Computed values

| Formula | Symmetry | Case | Functional | Remark | Calculated band gap [eV] |
|---|---|---|---|---|---|
| Fe3Co2Ni | P3m1 | (11-20) surface, 3.7 Å film | HSE06 | not the ground state | 0.00 |
| WMoSe₂Te₂ | Cm | 2D form, number of layers: 1 | evGW0@PBEsol | - | 1.99 |
| CuP₄ | - | (010) slab, roughly 7 angstroms thick | BEEF-vdW | - | 0.00 |
| LaAuGe | P6₃/mmc | - | BEEF-vdW | - | 0.00 |
| Cd₄ZnS₄Se | Imm2 | - | HSE06 | - | 1.98 |
| BaIrAs₂ | - | (001) slab, thickness ≈ 11 Å, indices referred to the ordered cell | HISS | - | 0.00 |
| CsMnBr₃ (101̄0) surface | P6₃/mmc | film 19.6 angstroms in thickness | r2SCAN+rVV10 | not the ground state | 2.42 |
| Ir2CoGe4 | - | (110) film, about 10 Å thick (on the ordered crystal's own axes) | HSEsol | - | 0.00 |